{"compound": "Ag₂In₂SeS₃", "space_group": "C2", "system": "selenium-on-sulfur antisite, site 4c at 0.25 0.23 0.26, in the growth that favours it most", "method": "r²SCAN+rVV10 with HSE06 band edges", "defect formation energy at mid-gap [eV]": 0.00}
{"compound": "magnesium cadmium sulfide (Mg₅CdS₆)", "space_group": "C2/m", "system": "sulfur self-interstitial, in the growth that favours it most", "method": "r²SCAN with HSE06 band edges", "defect formation energy at mid-gap [eV]": 2.12}
{"compound": "2H-WSe₂", "system": "carbon at an interstitial site, in the growth that favours it most", "method": "r²SCAN+rVV10 with HSE06 band edges", "defect formation energy at mid-gap [eV]": 3.50}
{"compound": "anti-CdCl2-type Cs2O", "space_group": "R-3m", "system": "Sr on Cs's site, in the growth that favours it most", "method": "r²SCAN+rVV10 with HSE06 band edges", "defect formation energy at mid-gap [eV]": 0.31}